Calculated properties

Formula	Symmetry	Theory	Permittivity at 633 nm (ε1)	Permittivity at 633 nm (ε2)
YSc2O4	Cmcm	r²SCAN	-0.46	1.6
cubic Fe5Co3	Im-3m	r²SCAN	-0.56	18
TiZn7	R-3m	r²SCAN	5.4	32
Ti2MnSi2	Immm	r²SCAN	3.7	17
tetragonal ScZr2P2	P4/mbm	r²SCAN	5.5	17
ScRu2Ga	Fm-3m	r²SCAN	-0.87	4.6
BaNi2Si2	P4/nmm	r²SCAN	-2.2	14
monoclinic Hf4ON	P21/c	r²SCAN	2.1	13
hexagonal VMoSi	P-62m	r²SCAN	-5.7	35
MgNi4Cu	F-43m	r²SCAN	-10	17
tetragonal CuAl	P4/nmm	r²SCAN	-14	27
Gd2Co2Hg	Cmmm	r²SCAN	0.59	18